First-principles data

With PBEsol+DMFT, we obtain for the intermetallic Ta₂Ru (0 0 1) surface (space group I4/mmm) (4.8 Å thin film) a largest lasting moment of a d shell in the paramagnet of 0.060 μB, a largest instantaneous moment of a d shell of 1.494 μB and a mass enhancement of the quasiparticles of 1.037.

Calculations on neutral Mo on the Ir site (MoIr) (next to 12 Ir) in intermetallic MoIr₇ (space group Fm3̄m) (32-site supercell) with r2SCAN yield a mean outward shift of the defect site's first shell of neighbours of -0.011 Å and a largest shift of a host atom of 0.011 Å.

Calculations on a (001)-oriented slab of Sc₃GeS₂ (thickness ≈ 11 Å, indexed as {110} in the underlying cubic cell) with PBEsol yield a lattice constant a of 3.707 Å, a lattice constant b of 5.256 Å, a mean distance to the nearest neighbour of 2.581 Å and a height between the outermost atoms of 9.401 Å.

With PET-OMat-S (machine-learned potential), we obtain for Ta₂TiCr₃P₃ (tantalum titanium chromium phosphide) (space group Amm2) a formation energy of -0.80 eV/atom.

Calculations on In at the Sc position (InSc) in ScSnTe (scandium tin telluride) (space group P4/nmm) (1/8 substitution) with PBEsol yield a density of states within about 0.4 eV of the Fermi level of 0.543 states/eV per atom.

Calculations on a (112̄0)-oriented surface of Y₂BiTe (yttrium bismuth telluride) (space group R3̄m) (10.9 Å thin film) with LDA yield a density of states within about 0.2 eV of the Fermi level of 0.561 states/eV per atom.

Calculations on the intermetallic Au₂In₂Bi (1 0 0) surface (space group Cmc2₁) (8.6 Å thin film) with N12 yield a work function of 3.90 eV.

With HISS, we obtain for the (10-10) surface of Hf2NiAsP (space group P63/mmc) (13.0 Å film) a work function of 3.90 eV.

With PET-OMat-S (machine-learned potential), we obtain for Hf substituting for V in Ti2V2GeSi (space group P4mm) (1 in 8) a substitution energy of 0.81 eV.

Calculations on MgMn₂P₂O₈F₂ (space group P1̄) with PBEsol+DMFT yield a largest lasting moment of a d shell in the paramagnet of 3.943 μB and a largest instantaneous moment of a d shell of 4.010 μB.

With r2SCAN, we obtain for a neutral Hf vacancy (VHf) (site 1 of 3) in Hf₅Ti₂C₇ (hafnium titanium carbide) (space group C2/m) (42-site supercell) a mean outward shift of the defect site's first shell of neighbours of 0.124 Å and a largest shift of a host atom of 0.141 Å.

Calculations on the intermetallic Sc₄Rh₂CuZn (101̄0) surface (space group R3̄m) (3.9 Å thin film) with PBEsol yield a density of states within about 0.2 eV of the Fermi level of 0.903 states/eV per atom.

Calculations on Nb at the Ta position (NbTa) in copper(II) tantalate (CuTa₂O₆) (space group Imm2) (1/8 substitution) with vdW-DF2 yield a net spin moment of the cell of 3.998 μB and a largest spin moment on one atom of 0.574 μB.

Calculations on WPt8 (space group I4/mmm) with PET-OMAD-S (machine-learned potential) (remark: without LO-TO splitting) yield a highest zone-center phonon of 182 cm-1.

With r2SCAN, we obtain for a (0 0 1)-oriented surface of titanium diselenide (TiSe₂) (space group Fd3̄m) (10.0 Å thin film) an electron affinity of 5.57 eV.

Calculations on a neutral Ir vacancy in W2IrRh (space group I4/mmm) (32-atom cell) with MS-PBEl yield a density of states within about 0.4 eV of the Fermi level of 0.564 states/eV per atom.